DFT results

Calculations on the reaction O-[C5H13O2Si]* + RuCp2 → O-Ru(C5H5)* + [C5H13O2Si]C5H5 (RuCp2 = bis(cyclopentadienyl)ruthenium) at a full inhibitor layer of trimethoxy(propyl)silane (bound by Si(nPr)(OMe)3 + H* → SiC5H13O2* + CH4O; 2.8 per nm²), less one molecule per cell, on amorphous SiO2 with 4.1 OH per nm² (1.45 nm² cell) with optB88-vdW//r2SCAN+rVV10 (remark: not checked against measurements; one patch of a glass that a learned potential made; the separated products may be too high; the slab has a lower form) yield a reaction energy (from the separated reactants to the separated products) of 3.37 eV. With harmonic transition-state theory on rev-vdW-DF2, we obtain for the reaction CO* → C* + O* on Rh(111) precovered with 4.0 CHC per nm² (1.01 nm² cell) (remark: this method missed its lab check on clean surfaces' barriers; the surface itself rearranges; the barrier may be too high, as the path starts above the reactants' lowest state; the layer rearranges into a higher form than its reference, and a lower one may exist) a log10 of the forward rate constant in s⁻¹ (200 °C) of -25.4, a log10 of the forward rate constant in s⁻¹ (300 °C) of -18.8 and a log10 of the forward rate constant in s⁻¹ (400 °C) of -14.2. With rev-vdW-DF2, we obtain for the reaction AlH(Cp)* → Al(Cp)* + H* on Al-terminated Al3Ta(110) (remark: this method puts whole depositions too far uphill) a reaction energy (each species adsorbed separately) of 0.58 eV. With r2SCAN+rVV10, we obtain for a free-standing (100) film of 8 cation layers cut from rock salt (Fm-3m) MgO (2×2 cell, with 4 H2O taken up on each face per 35 Å² cell) (remark: not checked against measurements) a spacing between cation layers 1 and 2 (counted from the surface, mean of both faces) of 2.138 Å, a spacing between cation layers 2 and 3 (counted from the surface, mean of both faces) of 2.088 Å, a spacing between cation layers 3 and 4 (counted from the surface, mean of both faces) of 2.096 Å and a spacing between cation layers 4 and 5 (counted from the surface, mean of both faces) of 2.094 Å. Calculations on the reaction WCl5 → WCl4* + Cl* on Cu(111) (clean surface) (A = 0.88 nm², P = 10 Pa) with transition-state theory on r2SCAN+rVV10 (remark: this method missed its lab check on sticking probabilities; the product can fall back, so it assumes a further step that takes 1 s) yield a log10 of the net rate per site in s⁻¹, ignoring competing reactions (150 °C) of 2.9, a log10 of the net rate per site in s⁻¹, ignoring competing reactions (250 °C) of 2.4, a log10 of the net rate per site in s⁻¹, ignoring competing reactions (350 °C) of 2.0 and a log10 of the net rate per site in s⁻¹, ignoring competing reactions (450 °C) of 1.8. Calculations on surface decomposition of CH$_{3}$NH$_{2}$* to CH$_{2}$NH$_{2}$* + H* on the Al termination of Al$_{3}$Ti(110) with harmonic transition-state theory on RPBE//rev-vdW-DF2 yield a log10 of the forward rate constant in s⁻¹ (200 °C) of -5.2, a log10 of the forward rate constant in s⁻¹ (300 °C) of -2.1, a log10 of the forward rate constant in s⁻¹ (400 °C) of 0.1 and a log10 of the reaction probability per collision from the gas (300 °C) of -14.2. With HSE06+D3(BJ), we obtain for a Se vacancy with added H near the interface of amorphous HfO2 on monolayer WSe2 (1.6 Å into the monolayer WSe2 from interface 1) (remark: one site in one model) a net spin moment (charge state -1) of 0.00 μB, a length of the H atom's shortest bond, to W (charge state -1) of 1.785 Å and an intrinsic atomic orbital (IAO) charge of the H atom (charge state -1) of -0.19 e. With ωB97M-V/SMD//B3LYP-D4, we obtain for the 1st TS of Si-O scission in SiO$_{2}$ wet etching (etchant HF, water solvent, cluster model Si(OSiH$_{3}$)$_{2}$F-OSiH$_{3}$) (3 further explicit waters, etchant at 1 mol/L, associative path; at this point: Si-F forms and H transfer) a Si-O Wiberg bond order (bond to the leaving group) of 0.72, an intrinsic atomic orbital charge on the central Si of 1.96 e, an intrinsic atomic orbital charge on the leaving O of -1.01 e and a Si-F Wiberg bond order (forming bond) of 0.20. Calculations on a surface O atom (bonded to 2 Hf, and to Si of the adsorbate; 0.1 Å above the adsorbate-free surface's top heavy atom) beside reacted SiH4 (split into SiH3 (on Hf and O) and H (on Hf)) on bare monoclinic HfO2(001) (coverage 0.95 per nm²) with r2SCAN+rVV10 (remark: the surface is metastable, as it has a lower form; other products may be lower) yield a shortest bond length O-Hf of 2.09 Å, a longest bond length O-Hf of 2.31 Å and a bond length O-Si (to the adsorbate) of 1.64 Å. With HISS, we obtain for complex of one oxygen vacancy and 2 fluorine atoms near the a-Al$_{2}$O$_{3}$/a-InGaZn$_{4}$O$_{7}$ interface (1.0 angstroms inside the InGaZn$_{4}$O$_{7}$ (amorphous) from interface 1) (remark: one site in one model; not checked against measurements) a binding energy (positive if bound) relative to 2 free F atoms (charge 0 before and after) of 9.42 eV and a binding energy (positive if bound) relative to 2 free F atoms (Fermi level at the CBM of amorphous InGaZn4O7) of 9.42 eV. With DFT-PBEsol, we obtain for the Σ11 (7 7 10)/(1 1 14)[1-10] asymmetric tilt grain boundary in bcc Ta (remark: not checked against measurements; a lower structure may exist; may depend on the cell's size) a work of separation of 4.58 J/m². Calculations on a free-standing 0.82 nm diameter [001] nanowire of TiSi (Pnma) (18 atoms per repeat, as Ti9Si9) with DFT-r2SCAN (remark: magnetic here, unlike the bulk, perhaps spuriously; a lower magnetic state may have been missed) yield a density of states at the Fermi level of 0.320 states/(eV atom). Calculations on Ag migration by the vacancy mechanism in fluorite-type CoSi2 (Fm-3m) (path: the lowest for long-range travel, on Co's site, paired with a vacancy of Co) with RPBE (remark: not checked against measurements) yield a migration barrier of 2.07 eV, a migration volume (positive if pressure raises the barrier) of 5.2 Å³, a slope of the migration barrier with tensile biaxial strain in the (001) plane (minimum over orientations) of -82 meV/%, a slope of the migration barrier with tensile biaxial strain in the (001) plane (maximum over orientations) of 18 meV/%, a slope of the migration barrier with tensile strain under uniaxial stress along [100] (minimum over orientations) of -49 meV/% and a slope of the migration barrier with tensile strain under uniaxial stress along [100] (maximum over orientations) of 12 meV/%. Calculations on *IrCl3 → *IrCl2 + *Cl over Ir(111) with RPBE//rev-vdW-DF2 (remark: this method puts whole depositions too far uphill; a bond is so stretched that an adsorbate may be little more than its pieces) yield a reaction energy (each species adsorbed separately) of -0.23 eV. Calculations on the gas-phase dissociation Bi(OMe)2⁻ → Bi(OMe) + OCH3⁻ with ωB97M-V//ωB97X-D3(BJ) (remark: not checked against measurements) yield a dissociation energy at 0 K of 2.27 eV. With PBEsol on r2SCAN+rVV10 geometries, we obtain for rutile TiO$_{2}$ ((111) film of C2/c symmetry, in-plane lattice interpolated 25% of the way from unstrained to MoO$_{2}$, rutile prototype axes a ≤ b) (remark: not checked against measurements) a mean Born effective charge of Ti along a of 6.05 e, a mean Born effective charge of Ti along b of 6.05 e, a mean Born effective charge of Ti along c of 7.58 e, a mean Born effective charge of O along a of -3.02 e, a mean Born effective charge of O along b of -3.02 e and a mean Born effective charge of O along c of -3.79 e.